Calculated properties

1. H2PO4⁻-assisted hydrolysis of the Si–O bond in SiF3-OSi(OH)3 (SiO2 cluster model) in aqueous solution, with 3 extra explicit water molecules and 1 M etchant, via an associative route other than the lowest route identified: ωB97M-V/SMD//B3LYP-D4 (remark: this method missed its lab check; the vibrations don't confirm a saddle) activation free energy at 25 °C (largest rise from the reactants or any earlier minimum) 48.5 kJ/mol